DFT results

PET-OMat-S (machine-learned potential) run on Mn2FePtNi2 [No. 156] finished: c44 = 38.56 GPa, VRH Poisson's ratio = 0.381, longitudinal sound velocity v_l (polycrystalline) = 4.167 km/s, polycrystalline transverse sound velocity = 1.829 km/s, θ_D from the mean sound velocity = 263.2 K